Calculated properties

Sr2LaCu3O6 (Cmcm) (double counting: fixed, bands: r2scan, kelvin: 600) was studied in r²SCAN+DMFT at 600 K with a fixed double counting (remark: with mostly assumed scattering), where its electronic thermal conductivity κ_e in the paramagnetic state at 600 K from DMFT equals 4.3 W/m·K.